Simulation summary

| Formula | Space group | Functional | Result |
|---|---|---|---|
| Rh3V2Nb | P4/mmm, #123 | r2SCAN | absolute value of the nuclear quadrupole coupling constant of vanadium 1.30 MHz; maximum vanadium nuclear quadrupole resonance (NQR) frequency 0.279 MHz |
| SrRh2B2N | I4/mmm | r2SCAN | absolute value of the nuclear quadrupole coupling constant of nitrogen 0.408 MHz; maximum nitrogen nuclear quadrupole resonance (NQR) frequency 0.306 MHz |
| PdHfAs | I4/mmm, #139 | r2SCAN | absolute value of the nuclear quadrupole coupling constant of arsenic 44.8 MHz; maximum arsenic nuclear quadrupole resonance (NQR) frequency 22.4 MHz |
| MnReF6 | R-3 | r²SCAN+U | absolute value of the nuclear quadrupole coupling constant of rhenium 83.7 MHz; maximum rhenium nuclear quadrupole resonance (NQR) frequency 25.1 MHz; EFG tensor eigenvalue V_zz for F 12.4 ×10²¹ V/m²; (V_xx − V_yy)/V_zz at the F site 0.18 |
| ZrPtIn2 | Cmcm | r2SCAN | absolute value of the nuclear quadrupole coupling constant of indium 133 MHz; maximum indium nuclear quadrupole resonance (NQR) frequency 22.1 MHz |
| ThHSI | R3m, #160 | r²SCAN+rVV10 | absolute value of the nuclear quadrupole coupling constant of hydrogen 0.032 MHz; maximum hydrogen nuclear quadrupole resonance (NQR) frequency 0.024 MHz; EFG tensor eigenvalue V_zz for S 0.61 ×10²¹ V/m²; (V_xx − V_yy)/V_zz at the S site 0.00; absolute value of the nuclear quadrupole coupling constant of sulfur 1.02 MHz; maximum sulfur nuclear quadrupole resonance (NQR) frequency 0.512 MHz |
| ScCuBaSe3 | Cmcm, #63 | r2SCAN | absolute value of the nuclear quadrupole coupling constant of copper 3.02 MHz; maximum copper nuclear quadrupole resonance (NQR) frequency 1.58 MHz; EFG tensor eigenvalue V_zz for Sc 0.77 ×10²¹ V/m²; (V_xx − V_yy)/V_zz at the Sc site 0.41; absolute value of the nuclear quadrupole coupling constant of scandium 4.09 MHz; maximum scandium nuclear quadrupole resonance (NQR) frequency 0.861 MHz |
| Ga2MnAsO8 | Cmmm, #65 | r²SCAN+U | absolute value of the nuclear quadrupole coupling constant of gallium 24.0 MHz; maximum gallium nuclear quadrupole resonance (NQR) frequency 12.1 MHz; EFG tensor eigenvalue V_zz for As 2.14 ×10²¹ V/m²; (V_xx − V_yy)/V_zz at the As site 0.12; absolute value of the nuclear quadrupole coupling constant of arsenic 16.1 MHz; maximum arsenic nuclear quadrupole resonance (NQR) frequency 8.08 MHz |